First-principles data

Task: estimate the r2SCAN result for the (110) face of Rh2WO6 (space group P4_2/mnm, tetragonal) (terminated by O (out of 3 O), with 2 O (out of 3 O) and Rh4W2O6 beneath).
Answer: Δz of surface O (positive away from the slab center) 0.03 Å

Q: What does HSE06 give for the (010) surface of LiHSeO3 (space group P212121) (ending in O over O and LiH, from the bulk band edges)?
A: The E_vac − E_CBM is 1.26 eV.

Task: estimate the r2SCAN result for a phosphorus–zirconium defect pair (PSi–ZrSi) in alpha-quartz silicon(IV) oxide.
Answer: complex binding energy ((P_Si–Zr_Si)^{+} formed from P_Si^{+} + Zr_Si^{0}, positive if bound) 0.40 eV

Task: estimate the r2SCAN with HSE06 band edges result for the boron vacancy (VB) in Bi3(TeO6)(BO3) (space group P6_3, hexagonal) (in the growth that favours it most).
Answer: defect formation enthalpy with the Fermi energy at midgap 1.73 eV